[hybrid DFT (HSE06)] Ag2CuSn (P4/mmm, No. 123): lowest Γ-point phonon frequency excluding acoustic modes (imaginary reported as negative) = 62.27 cm-1
[hybrid DFT (HSE06)] Mg3MoN4 (Pmn21, No. 31), +0.75% (010) biaxial strain: theoretical band gap = 4.32 eV